Relaxed structures from a DFT study of CH3CH2O adsorbed on Mo(110) precovered with 2.9 (CH3)3CN per nm²

They can include metastable forms and reference structures, such as a clean host or a free molecule. Learned potentials proposed many of the starting structures, and made any amorphous part.

A slab (C22H50Mo100N5O), relaxed in rev-vdW-DF2 with the first 50 atoms held:
178
Lattice="13.6343 0 0 -4.5448 12.8545 0 0 0 25" pbc="T T F"
Mo 0 0 6
Mo 2.727 0 6
Mo 5.454 0 6
Mo 8.181 0 6
Mo 10.907 0 6
Mo -0.909 2.571 6
Mo 1.818 2.571 6
Mo 4.545 2.571 6
Mo 7.272 2.571 6
Mo 9.998 2.571 6
Mo -1.818 5.142 6
Mo 0.909 5.142 6
Mo 3.636 5.142 6
Mo 6.363 5.142 6
Mo 9.089 5.142 6
Mo -2.727 7.713 6
Mo 0 7.713 6
Mo 2.727 7.713 6
Mo 5.454 7.713 6
Mo 8.181 7.713 6
Mo -3.636 10.284 6
Mo -0.909 10.284 6
Mo 1.818 10.284 6
Mo 4.545 10.284 6
Mo 7.272 10.284 6
Mo 0.909 1.286 8.226
Mo 3.636 1.286 8.226
Mo 6.363 1.286 8.226
Mo 9.089 1.286 8.226
Mo 11.816 1.286 8.226
Mo 0 3.856 8.226
Mo 2.727 3.856 8.226
Mo 5.454 3.856 8.226
Mo 8.181 3.856 8.226
Mo 10.907 3.856 8.226
Mo -0.909 6.427 8.226
Mo 1.818 6.427 8.226
Mo 4.545 6.427 8.226
Mo 7.272 6.427 8.226
Mo 9.999 6.427 8.226
Mo -1.818 8.998 8.226
Mo 0.909 8.998 8.226
Mo 3.636 8.998 8.226
Mo 6.363 8.998 8.226
Mo 9.089 8.998 8.226
Mo -2.727 11.569 8.226
Mo 0 11.569 8.226
Mo 2.727 11.569 8.226
Mo 5.454 11.569 8.226
Mo 8.181 11.569 8.226
Mo 5.453 0.005 10.385
Mo 9.993 2.557 10.446
Mo 9.114 5.143 10.437
Mo 3.65 5.157 10.448
Mo 5.44 7.697 10.439
Mo 10.901 7.702 10.442
Mo -4.533 12.84 10.395
Mo 2.728 -0.001 10.47
Mo 8.17 0.001 10.458
Mo 10.914 0 10.462
Mo 1.811 2.593 10.471
Mo 4.546 2.574 10.477
Mo 7.276 2.579 10.463
Mo 12.72 2.567 10.477
Mo -1.819 5.14 10.48
Mo 0.901 5.143 10.477
Mo 6.379 5.132 10.456
Mo 0.012 7.715 10.455
Mo 2.729 7.713 10.463
Mo 8.162 7.716 10.451
Mo -3.633 10.278 10.481
Mo -0.898 10.269 10.468
Mo 1.826 10.29 10.466
Mo 4.553 10.289 10.456
Mo 7.258 10.282 10.468
Mo 0.884 1.239 12.632
Mo 3.698 1.211 12.598
Mo 6.351 1.266 12.634
Mo 9.163 1.251 12.597
Mo 11.823 1.307 12.574
Mo 2.755 3.826 12.641
Mo 8.179 3.838 12.624
Mo 4.608 6.379 12.604
Mo 1.783 6.462 12.632
Mo 7.257 6.453 12.568
Mo 9.963 6.463 12.612
Mo 0.872 9.016 12.637
Mo 3.609 8.995 12.615
Mo 6.39 9.017 12.632
Mo 9.19 8.957 12.615
Mo -2.804 11.621 12.623
Mo 0.035 11.619 12.625
Mo 2.742 11.558 12.579
Mo 5.435 11.587 12.648
Mo 8.208 11.583 12.639
Mo 0.047 3.828 12.679
Mo 5.416 3.863 12.674
Mo 10.902 3.869 12.67
Mo -0.89 6.397 12.667
Mo -1.826 9.025 12.652
N 1.413 2.799 13.937
N 6.828 2.838 13.934
N 11.279 5.524 13.949
N -0.482 10.066 13.927
N 6.819 10.64 13.93
O 3.326 7.301 14.058
H 3.387 1.445 15.039
H 9.078 1.95 15.078
H 1.914 0.488 15.396
H 7.867 0.669 15.382
C 1.613 2.64 15.41
C 7.029 2.68 15.408
H 3.274 4.038 15.434
C 11.169 5.504 15.44
H 9.098 6.216 15.431
H 0.497 8.143 15.439
H 8.848 9.601 15.372
C -0.373 10.152 15.417
C 6.93 10.625 15.419
H 1.109 11.746 15.413
H 11.53 3.352 15.516
H 9.83 3.811 15.49
H 8.085 4.583 15.455
C 3.379 7.305 15.51
H 7.448 8.503 15.529
H 1.665 9.484 15.517
H 8.523 12.114 15.496
H -0.578 12.313 15.526
H 5.503 1.152 15.612
H -0.313 1.656 15.646
H -0.301 5.381 15.649
H 10.302 7.5 15.579
H 5.086 9.503 15.646
H 6.877 12.798 15.601
C 2.469 1.403 15.66
C 8.175 1.687 15.667
H 4.684 5.603 15.654
H 5.533 7.164 15.697
H -2.14 8.926 15.726
H -2.458 10.673 15.731
H 4.87 11.264 15.736
H 1.695 4.777 15.786
H -0.971 7.011 15.839
H 3.33 8.353 15.839
C 7.855 9.478 15.845
H 4.926 2.812 15.912
C 10.808 4.088 15.893
C 10.065 6.473 15.888
H 2.473 6.795 15.874
C 0.679 9.139 15.869
C 0.12 11.533 15.852
C 7.514 11.955 15.915
C 2.315 3.885 15.958
C 7.313 4.053 16.024
H 6.41 4.674 15.988
C 4.627 6.635 16.029
C -1.741 9.896 16.048
C 5.535 10.432 16.024
C 5.765 2.12 16.058
C 0.28 2.445 16.133
H -0.299 3.371 16.134
C -1.144 5.952 16.064
H 2.79 1.339 16.714
H 8.469 1.679 16.73
H 7.996 9.465 16.939
H 2.511 3.789 17.039
H 10.765 4.018 16.993
H 9.952 6.45 16.985
H 0.713 9.054 16.968
H 0.209 11.578 16.951
H 7.588 11.957 17.015
H 5.92 1.979 17.141
H 7.639 3.962 17.073
H 4.61 6.612 17.131
H -1.676 9.905 17.148
H 5.59 10.384 17.123
H 0.457 2.155 17.182
H -1.161 5.827 17.159

A slab (C22H50Mo100N5O), relaxed in rev-vdW-DF2 with the first 50 atoms held:
178
Lattice="13.6343 0 0 -4.5448 12.8545 0 0 0 25" pbc="T T F"
Mo 0 0 6
Mo 2.727 0 6
Mo 5.454 0 6
Mo 8.181 0 6
Mo 10.907 0 6
Mo -0.909 2.571 6
Mo 1.818 2.571 6
Mo 4.545 2.571 6
Mo 7.272 2.571 6
Mo 9.998 2.571 6
Mo -1.818 5.142 6
Mo 0.909 5.142 6
Mo 3.636 5.142 6
Mo 6.363 5.142 6
Mo 9.089 5.142 6
Mo -2.727 7.713 6
Mo 0 7.713 6
Mo 2.727 7.713 6
Mo 5.454 7.713 6
Mo 8.181 7.713 6
Mo -3.636 10.284 6
Mo -0.909 10.284 6
Mo 1.818 10.284 6
Mo 4.545 10.284 6
Mo 7.272 10.284 6
Mo 0.909 1.286 8.226
Mo 3.636 1.286 8.226
Mo 6.363 1.286 8.226
Mo 9.089 1.286 8.226
Mo 11.816 1.286 8.226
Mo 0 3.856 8.226
Mo 2.727 3.856 8.226
Mo 5.454 3.856 8.226
Mo 8.181 3.856 8.226
Mo 10.907 3.856 8.226
Mo -0.909 6.427 8.226
Mo 1.818 6.427 8.226
Mo 4.545 6.427 8.226
Mo 7.272 6.427 8.226
Mo 9.999 6.427 8.226
Mo -1.818 8.998 8.226
Mo 0.909 8.998 8.226
Mo 3.636 8.998 8.226
Mo 6.363 8.998 8.226
Mo 9.089 8.998 8.226
Mo -2.727 11.569 8.226
Mo 0 11.569 8.226
Mo 2.727 11.569 8.226
Mo 5.454 11.569 8.226
Mo 8.181 11.569 8.226
Mo 5.457 0.026 10.385
Mo 9.098 5.136 10.45
Mo 3.644 5.171 10.43
Mo 5.433 7.703 10.438
Mo 8.161 7.713 10.448
Mo 10.891 7.682 10.427
Mo -0.905 10.275 10.443
Mo -4.524 12.835 10.416
Mo 2.729 -0.001 10.477
Mo 8.179 0.001 10.459
Mo 1.807 2.585 10.466
Mo 4.545 2.581 10.466
Mo 7.289 2.572 10.473
Mo 9.998 2.556 10.452
Mo 12.725 2.558 10.486
Mo 0.896 5.143 10.472
Mo 6.379 5.139 10.456
Mo 11.817 5.135 10.483
Mo 0.005 7.722 10.454
Mo 2.712 7.727 10.475
Mo -3.633 10.278 10.481
Mo 1.819 10.299 10.472
Mo 4.553 10.291 10.455
Mo 7.264 10.28 10.463
Mo 6.384 12.843 10.46
Mo 0.923 1.215 12.647
Mo 3.724 1.261 12.61
Mo 6.363 1.279 12.643
Mo 9.154 1.26 12.624
Mo 11.831 1.304 12.578
Mo 2.741 3.858 12.618
Mo 5.356 3.92 12.595
Mo 4.59 6.394 12.612
Mo 7.255 6.421 12.584
Mo 9.948 6.44 12.62
Mo 1.77 6.473 12.621
Mo 9.155 8.946 12.603
Mo -1.875 8.971 12.618
Mo 3.584 9 12.624
Mo 6.372 9.001 12.614
Mo 0.779 9.074 12.643
Mo 2.742 11.529 12.576
Mo 5.441 11.574 12.639
Mo 8.233 11.573 12.65
Mo 0.049 11.675 12.61
Mo 0.057 3.805 12.685
Mo 8.161 3.822 12.658
Mo 10.937 3.864 12.667
Mo -0.894 6.406 12.663
Mo -2.706 11.56 12.666
N 7.767 2.153 13.934
N 1.493 2.806 13.937
N 11.288 5.519 13.948
N -0.881 10.32 13.887
N 6.825 10.591 13.915
O 3.272 7.309 14.047
H 3.48 1.415 15.02
H 0.483 8.55 15.288
H 8.806 9.426 15.268
C 7.734 2.05 15.426
C 1.718 2.637 15.408
H 3.842 3.124 15.398
C 11.286 5.612 15.44
C -0.79 10.336 15.389
C 6.927 10.506 15.402
H 0.229 12.254 15.405
H 6.763 0.111 15.467
H 1.053 0.567 15.452
H 5.634 1.494 15.517
H 9.927 1.919 15.47
H -0.193 5.917 15.527
C 3.229 7.312 15.5
H -1.146 7.399 15.465
H 9.994 7.371 15.468
H 7.381 8.367 15.466
H -2.381 8.842 15.538
H 1.361 10.083 15.543
H 8.552 11.937 15.543
H 9.084 0.369 15.604
H 12.083 3.591 15.622
H 9.116 5.843 15.581
H 5.103 9.356 15.601
C 3.183 2.279 15.651
H 6.507 3.82 15.712
H 8.247 4.153 15.663
H 1.951 4.775 15.672
H 4.85 11.107 15.722
H -1.526 12.347 15.697
H 6.934 12.673 15.653
H -0.243 1.746 15.755
H 10.329 3.72 15.835
H 4.347 5.479 15.767
H 2.257 6.885 15.799
H 5.347 6.95 15.784
H 3.245 8.364 15.827
C 7.829 9.325 15.779
C 0.446 9.525 15.806
H -2.906 10.51 15.794
C 6.605 1.123 15.873
C 9.051 1.426 15.911
C 0.817 1.522 15.95
C -1.114 6.392 15.89
C 10.028 6.363 15.903
C -0.62 11.763 15.901
C 7.537 11.801 15.949
C 7.494 3.439 16.022
C -2.09 9.796 15.99
C 5.532 10.287 15.997
C 11.282 4.213 16.051
C 4.379 6.529 16.096
C 1.423 3.938 16.154
H 0.351 4.152 16.154
H 3.357 1.984 16.7
H 0.453 9.332 16.891
H 8.017 9.294 16.865
H 6.572 1.056 16.974
H 0.96 1.397 17.036
H 9.127 1.471 17.01
H -1.07 6.475 16.99
H 10.015 6.453 17.003
H -0.44 11.762 16.99
H 7.602 11.769 17.049
H 7.532 3.41 17.124
H 11.408 4.258 17.146
H -1.995 9.661 17.08
H 5.585 10.221 17.096
H 1.756 3.863 17.202
H 4.318 6.559 17.196

A slab (C22H50Mo100N5O), relaxed in rev-vdW-DF2 with the first 50 atoms held:
178
Lattice="13.6343 0 0 -4.5448 12.8545 0 0 0 25" pbc="T T F"
Mo 0 0 6
Mo 2.727 0 6
Mo 5.454 0 6
Mo 8.181 0 6
Mo 10.907 0 6
Mo -0.909 2.571 6
Mo 1.818 2.571 6
Mo 4.545 2.571 6
Mo 7.272 2.571 6
Mo 9.998 2.571 6
Mo -1.818 5.142 6
Mo 0.909 5.142 6
Mo 3.636 5.142 6
Mo 6.363 5.142 6
Mo 9.089 5.142 6
Mo -2.727 7.713 6
Mo 0 7.713 6
Mo 2.727 7.713 6
Mo 5.454 7.713 6
Mo 8.181 7.713 6
Mo -3.636 10.284 6
Mo -0.909 10.284 6
Mo 1.818 10.284 6
Mo 4.545 10.284 6
Mo 7.272 10.284 6
Mo 0.909 1.286 8.226
Mo 3.636 1.286 8.226
Mo 6.363 1.286 8.226
Mo 9.089 1.286 8.226
Mo 11.816 1.286 8.226
Mo 0 3.856 8.226
Mo 2.727 3.856 8.226
Mo 5.454 3.856 8.226
Mo 8.181 3.856 8.226
Mo 10.907 3.856 8.226
Mo -0.909 6.427 8.226
Mo 1.818 6.427 8.226
Mo 4.545 6.427 8.226
Mo 7.272 6.427 8.226
Mo 9.999 6.427 8.226
Mo -1.818 8.998 8.226
Mo 0.909 8.998 8.226
Mo 3.636 8.998 8.226
Mo 6.363 8.998 8.226
Mo 9.089 8.998 8.226
Mo -2.727 11.569 8.226
Mo 0 11.569 8.226
Mo 2.727 11.569 8.226
Mo 5.454 11.569 8.226
Mo 8.181 11.569 8.226
Mo 5.461 0.018 10.448
Mo 7.277 2.545 10.425
Mo -0.909 2.569 10.397
Mo 3.622 5.128 10.442
Mo -2.707 7.71 10.396
Mo 2.737 7.721 10.434
Mo 1.816 10.292 10.446
Mo 4.556 10.259 10.433
Mo 7.285 10.294 10.437
Mo -0.006 0.013 10.458
Mo 2.732 0.001 10.476
Mo 8.185 0 10.465
Mo 1.811 2.562 10.463
Mo 4.55 2.564 10.464
Mo 10.001 2.57 10.485
Mo -1.815 5.139 10.474
Mo 0.918 5.137 10.47
Mo 6.362 5.133 10.481
Mo 9.074 5.14 10.473
Mo 0.008 7.709 10.481
Mo 5.457 7.711 10.475
Mo 8.185 7.712 10.478
Mo -3.634 10.279 10.462
Mo -0.909 10.294 10.48
Mo 6.354 12.851 10.467
Mo 5.465 3.909 12.548
Mo 0.911 1.265 12.591
Mo -0.004 3.81 12.633
Mo 8.2 3.828 12.65
Mo 11.01 3.812 12.605
Mo 4.567 6.44 12.629
Mo -0.986 6.493 12.614
Mo 10.032 6.457 12.639
Mo 0.999 8.909 12.598
Mo -1.822 8.97 12.648
Mo 3.604 9.015 12.629
Mo 9.071 8.976 12.573
Mo -0.01 11.506 12.627
Mo 2.713 11.546 12.552
Mo 8.227 11.504 12.594
Mo -2.77 11.578 12.646
Mo 5.474 11.565 12.611
Mo 6.375 1.224 12.654
Mo 9.036 1.315 12.675
Mo 11.818 1.286 12.651
Mo 3.617 1.351 12.654
Mo 2.766 3.838 12.654
Mo 1.809 6.397 12.654
Mo 7.334 6.393 12.694
Mo 6.364 8.993 12.663
N 10.459 0.324 13.932
N 1.344 4.797 13.939
N 8.758 5.407 13.949
N 4.968 8.081 13.937
N -1.426 10.609 13.929
O 4.975 1.102 14.28
H 10.594 3.774 14.919
H 7.38 11.237 15.067
H 5.158 2.957 15.202
H -0.67 3.467 15.184
H 11.179 5.447 15.246
H -0.636 6.117 15.182
H 4.652 5.819 15.331
H 4.581 11.307 15.291
C 10.581 0.088 15.403
H 8.131 3.24 15.447
C 1.069 4.772 15.411
C 9.035 5.214 15.408
H 6.346 6.302 15.364
C 5.005 7.976 15.424
H 0.488 9.357 15.386
C -1.345 10.535 15.418
C 4.932 1.901 15.47
H -1.874 8.419 15.506
H 7.058 8.704 15.521
H 0.764 11.117 15.489
H 8.202 12.778 15.459
H 0.843 2.605 15.56
C 10.459 4.68 15.553
H 0.874 6.936 15.633
H 2.843 7.755 15.559
H -3.265 9.533 15.634
H -1.278 12.698 15.631
H 9.63 7.283 15.672
H -2.915 12.008 15.736
C 7.323 12.153 15.688
H 8.445 0.009 15.757
H 11.554 1.982 15.825
C 0.262 3.518 15.773
H 3.032 3.94 15.826
C 0.279 6.027 15.8
C 5.356 6.534 15.782
H 3.407 9.424 15.753
H 5.828 9.943 15.83
C 0.113 10.296 15.834
H 3.899 1.881 15.863
H 7.014 4.531 15.925
C -2.215 9.38 15.93
C 4.776 12.212 15.888
H 9.774 2.016 15.982
C 8.054 4.193 16
C 3.639 8.374 15.996
C 6.084 8.896 16
C -1.86 11.85 16.015
H 6.933 1.409 16.098
H 2.903 5.694 16.117
C 10.674 1.414 16.157
C 2.377 4.74 16.202
C 8.981 6.546 16.168
H 7.97 6.957 16.216
C 5.912 1.383 16.503
H 10.681 4.371 16.588
H 7.382 11.842 16.745
H 5.674 0.347 16.786
H -0.007 3.527 16.842
H -0.033 5.993 16.857
H 5.383 6.376 16.874
H 0.201 10.211 16.93
H -2.163 9.315 17.029
H 4.859 11.933 16.951
H 8.286 4.003 17.061
H 3.626 8.257 17.092
H 6.187 8.737 17.087
H -1.787 11.83 17.114
H 10.766 1.229 17.239
H 9.339 6.402 17.201
H 2.171 4.554 17.268
H 5.879 2.012 17.406

A slab (C22H50Mo100N5O), relaxed in rev-vdW-DF2 with the first 50 atoms held:
178
Lattice="13.6343 0 0 -4.5448 12.8545 0 0 0 25" pbc="T T F"
Mo 0 0 6
Mo 2.727 0 6
Mo 5.454 0 6
Mo 8.181 0 6
Mo 10.907 0 6
Mo -0.909 2.571 6
Mo 1.818 2.571 6
Mo 4.545 2.571 6
Mo 7.272 2.571 6
Mo 9.998 2.571 6
Mo -1.818 5.142 6
Mo 0.909 5.142 6
Mo 3.636 5.142 6
Mo 6.363 5.142 6
Mo 9.089 5.142 6
Mo -2.727 7.713 6
Mo 0 7.713 6
Mo 2.727 7.713 6
Mo 5.454 7.713 6
Mo 8.181 7.713 6
Mo -3.636 10.284 6
Mo -0.909 10.284 6
Mo 1.818 10.284 6
Mo 4.545 10.284 6
Mo 7.272 10.284 6
Mo 0.909 1.286 8.226
Mo 3.636 1.286 8.226
Mo 6.363 1.286 8.226
Mo 9.089 1.286 8.226
Mo 11.816 1.286 8.226
Mo 0 3.856 8.226
Mo 2.727 3.856 8.226
Mo 5.454 3.856 8.226
Mo 8.181 3.856 8.226
Mo 10.907 3.856 8.226
Mo -0.909 6.427 8.226
Mo 1.818 6.427 8.226
Mo 4.545 6.427 8.226
Mo 7.272 6.427 8.226
Mo 9.999 6.427 8.226
Mo -1.818 8.998 8.226
Mo 0.909 8.998 8.226
Mo 3.636 8.998 8.226
Mo 6.363 8.998 8.226
Mo 9.089 8.998 8.226
Mo -2.727 11.569 8.226
Mo 0 11.569 8.226
Mo 2.727 11.569 8.226
Mo 5.454 11.569 8.226
Mo 8.181 11.569 8.226
Mo 5.457 0.026 10.385
Mo 9.098 5.136 10.45
Mo 3.644 5.17 10.43
Mo 5.433 7.703 10.438
Mo 8.161 7.712 10.448
Mo 10.892 7.682 10.427
Mo -0.905 10.275 10.443
Mo -4.524 12.834 10.416
Mo 2.729 -0.001 10.477
Mo 8.179 0 10.459
Mo 1.807 2.584 10.467
Mo 4.545 2.58 10.466
Mo 7.289 2.572 10.473
Mo 9.998 2.556 10.452
Mo 12.725 2.558 10.486
Mo 0.896 5.143 10.472
Mo 6.38 5.139 10.456
Mo 11.817 5.135 10.482
Mo 0.005 7.722 10.454
Mo 2.712 7.726 10.475
Mo -3.633 10.278 10.481
Mo 1.819 10.299 10.472
Mo 4.553 10.291 10.455
Mo 7.264 10.28 10.463
Mo 6.384 12.843 10.46
Mo 0.922 1.214 12.648
Mo 3.723 1.26 12.611
Mo 6.364 1.278 12.643
Mo 9.154 1.259 12.624
Mo 11.831 1.304 12.578
Mo 2.741 3.857 12.618
Mo 5.356 3.919 12.594
Mo 4.59 6.394 12.611
Mo 7.255 6.42 12.583
Mo 9.949 6.439 12.62
Mo 1.77 6.472 12.622
Mo 9.156 8.946 12.603
Mo -1.874 8.97 12.618
Mo 3.584 8.999 12.624
Mo 6.373 9 12.614
Mo 0.781 9.073 12.644
Mo 2.742 11.528 12.576
Mo 5.441 11.574 12.639
Mo 8.232 11.573 12.65
Mo 0.049 11.674 12.611
Mo 0.057 3.805 12.686
Mo 8.161 3.821 12.659
Mo 10.937 3.864 12.666
Mo -0.894 6.405 12.663
Mo -2.707 11.561 12.666
N 7.769 2.152 13.935
N 1.493 2.804 13.938
N 11.29 5.52 13.948
N -0.873 10.313 13.888
N 6.825 10.59 13.915
O 3.273 7.307 14.049
H 3.475 1.405 15.023
H 0.479 8.532 15.286
H 8.812 9.429 15.263
C 7.734 2.046 15.427
C 1.718 2.634 15.409
H 3.844 3.116 15.395
C 11.281 5.606 15.441
C -0.782 10.325 15.39
C 6.929 10.502 15.402
H 0.248 12.237 15.408
H 6.76 0.108 15.462
H 1.056 0.563 15.451
H 5.632 1.492 15.511
H 9.926 1.906 15.474
H -0.198 5.916 15.532
C 3.232 7.302 15.503
H -1.156 7.396 15.502
H 9.995 7.369 15.476
H 7.391 8.364 15.461
H -2.387 8.845 15.531
H 1.367 10.058 15.541
H 8.548 11.939 15.541
H 9.077 0.36 15.607
H 12.083 3.587 15.627
H 9.11 5.843 15.568
H 5.11 9.344 15.603
C 3.183 2.273 15.651
H 6.509 3.817 15.713
H 8.249 4.147 15.675
H 1.95 4.771 15.673
H 4.85 11.094 15.727
H -1.506 12.339 15.707
H 6.928 12.668 15.659
H -0.243 1.74 15.75
H 10.325 3.708 15.797
H 4.34 5.462 15.755
H 2.258 6.881 15.8
H 5.348 6.928 15.787
H 3.255 8.353 15.835
C 7.836 9.323 15.774
C 0.45 9.507 15.804
H -2.895 10.515 15.8
C 6.602 1.119 15.869
C 9.047 1.417 15.914
C 0.817 1.518 15.948
C -1.121 6.38 15.905
C 10.022 6.356 15.902
C -0.602 11.75 15.906
C 7.494 3.433 16.027
C 11.27 4.203 16.041
C -2.085 9.793 15.99
C 5.536 10.277 15.999
C 7.535 11.798 15.95
C 4.377 6.509 16.093
C 1.423 3.935 16.155
H 0.351 4.148 16.155
H 3.356 1.982 16.701
H 0.457 9.312 16.89
H 8.026 9.291 16.86
H 6.566 1.05 16.97
H 0.957 1.394 17.035
H 9.122 1.462 17.013
H -1.076 6.44 17.006
H 10.001 6.437 17.002
H -0.417 11.745 16.993
H 7.526 3.399 17.128
H 11.368 4.239 17.139
H -1.991 9.65 17.079
H 5.592 10.207 17.098
H 7.604 11.763 17.05
H 1.756 3.858 17.203
H 4.314 6.529 17.193
